PBEsol predicts that VGeO4 (space group Cmmm) has a D(E) averaged from about 0.2 eV below to about 0.2 eV above E<sub>F</sub> of 0.482 states/eV per atom, a near-E<sub>F</sub> spin polarization of 91.82 % and a maximum local spin moment of 0.761 Bohr magnetons.